Simulation summary

Calculations on RuO4 adsorbed on OCH$_{3}$-terminated α-cristobalite SiO$_{2}$(101) (4.9 OCH$_{3}$/nm²) (1.63 nm² cell) with r2SCAN+rVV10 (remark: not checked against measurements) yield a molecular adsorption energy (negative if bound) of -0.51 eV. Calculations on tetrakis(dimethylamido)hafnium adsorbed on a full inhibitor layer of aniline (bound by aniline → C6H6N* + ½ H2; 3.5 per nm²) on W(110), with half a layer of O in threefold hollows (2×1) (1.70 nm² cell) with r2SCAN+rVV10 (remark: not checked against measurements) yield a molecular adsorption energy (negative if bound) of -0.66 eV.